Co on In's site in wolframite-type InVO4 in P2/c was studied in r²SCAN with HSE06 band edges (remark: further charges may be stable), where its (0/1-) CTL above the VBM equals 1.78 eV and its (0/1-) CTL below the CBM equals 1.25 eV.
Within DFT-HSE06, Ba-site Dy in tetragonal barium zirconate in I4/mcm, no. 140 (remark: further charges may be stable; 4f levels left out) is found to have a (1+/0) CTL above the VBM of 4.70 eV and a (1+/0) CTL below the CBM of 0.00 eV.
Within DFT-HSE06, a missing Se atom in orthorhombic Ba₂AlSbSe₅ in Cmc2₁, no. 36 (site 4a at 0 0.29 0.01) (remark: further charges may be stable) is found to have a (2+/0) CTL above the VBM of 1.20 eV and a (2+/0) CTL below the CBM of 0.72 eV.
Within DFT-HSE06, a Cu-on-Sc antisite in trigonal Cu₂ScGaO₄ in P3̄m1, no. 164 (remark: further charges may be stable) is found to have a (0/1-) CTL above the VBM of 0.33 eV and a (0/1-) CTL below the CBM of 2.19 eV.
Hg-site Li in cubic Mg₃HgTe₄ in P4̄3m, no. 215 was studied in DD-RSH-CAM (remark: further charges may be stable), where its (1+/1-) CTL above the VBM equals 0.39 eV and its (1+/1-) CTL below the CBM equals 2.12 eV.
Within r²SCAN with HSE06 band edges, a missing H atom in tetragonal Ba₂YHO₃ in P4/nmm, no. 129 is found to have a (1+/0) CTL above the VBM of 3.21 eV, a (1+/0) CTL below the CBM of 1.38 eV, a (0/1-) CTL above the VBM of 3.98 eV and a (0/1-) CTL below the CBM of 0.61 eV.
Within r²SCAN with HSE06 band edges, O-site N in hexagonal perovskite barium nickelate is found to have a (1+/0) CTL above the VBM of 1.23 eV, a (1+/0) CTL below the CBM of 2.02 eV, a (0/1-) CTL above the VBM of 2.55 eV and a (0/1-) CTL below the CBM of 0.70 eV.
O-site F in cubic BaZn₃Sn₄O₁₂ in Im3̄, no. 204 was studied in DFT-HSE06, where its (1+/0) CTL above the VBM equals 2.95 eV and its (1+/0) CTL below the CBM equals 0.00 eV.
Within r²SCAN with HSE06 band edges, a Cu interstitial in orthorhombic zirconia in Pca2₁, no. 29 (remark: further charges may be stable) is found to have a (3+/2+) CTL above the VBM of 0.81 eV, a (2+/1+) CTL above the VBM of 2.02 eV, a (2+/1+) CTL below the CBM of 3.47 eV, a (1+/1-) CTL above the VBM of 4.40 eV and a (1+/1-) CTL below the CBM of 1.09 eV.
Within DD-RSH-CAM, a missing N atom in orthorhombic PNF₂ in Cmc2₁, no. 36 is found to have a (1+/0) CTL above the VBM of 5.37 eV, a (1+/0) CTL below the CBM of 5.27 eV, a (0/1-) CTL above the VBM of 5.78 eV and a (0/1-) CTL below the CBM of 4.86 eV.
Within r²SCAN with HSE06 band edges, an Ag-on-Mg antisite in tetragonal Ag₂MgSnS₄ in P4̄2m, no. 111 is found to have a (0/1-) CTL above the VBM of 0.69 eV and a (0/1-) CTL below the CBM of 0.90 eV.
Within r²SCAN with HSE06 band edges, an Y interstitial in monoclinic LuY₃O₆ in C2, no. 5 (remark: further charges may be stable) is found to have a (3+/2+) CTL above the VBM of 3.91 eV, a (3+/2+) CTL below the CBM of 1.69 eV, a (2+/0) CTL above the VBM of 4.47 eV, a (2+/0) CTL below the CBM of 1.12 eV, a (0/1-) CTL above the VBM of 5.06 eV and a (0/1-) CTL below the CBM of 0.53 eV.